DFT results

Compound  Space group  Case  Functional  Result
SnSi5C6  P3m1  aluminum on the silicon site (site 4 of 5), 1 in 15  PBE  lattice constant a 3.179 Å; c-axis length 15.78 Å; average bond length at the dopant site (4 nearest neighbors) 2.009 Å; ΔV_atom/V_atom 0.799 %
BaFe2PAs  I4mm  -  PBEsol  lattice constant a 3.844 Å; c-axis length 12.33 Å; density 6.468 g/cm³; mean NN distance 2.438 Å; min. internuclear distance 2.186 Å